Calculated properties

gaseous Ti(C14H25N2)2(NMe2)2 (C14H25N2 has SMILES CC(=NC1CCCCC1)[N-]C1CCCCC1), from the crystal with space group P21, 2 formula units per primitive cell by r2SCAN on an unrelaxed geometry taken from a crystal => energy of the S = 1 state relative to the S = 0 state 196 kJ/mol
gaseous Ni(C12H28NP2Te)2 (C12H28NP2Te has SMILES CC(C)P(N=P([Te-])(C(C)C)C(C)C)C(C)C), from the crystal with space group P-1, 1 formula unit per primitive cell by r2SCAN on an unrelaxed geometry taken from a crystal => energy of the S = 1 state relative to the S = 0 state 122 kJ/mol
gaseous Ir(hfac)3, from the crystal with space group P21/c, 4 formula units per primitive cell, hypothetical packing copied from the Cr analogue by r2SCAN on an unrelaxed geometry taken from a crystal => energy of the S = 1 state relative to the S = 0 state 203 kJ/mol
gaseous Zr(C5H4SiMe3)(C7H7) (C5H4SiMe3 has SMILES C[Si](C)(C)c1cc[cH-]c1, C7H7 has SMILES C1=CC=C[CH-]C=C1), from the crystal with space group P21/c, 4 formula units per primitive cell by r2SCAN on an unrelaxed geometry taken from a crystal => energy of the S = 1 state relative to the S = 0 state 186 kJ/mol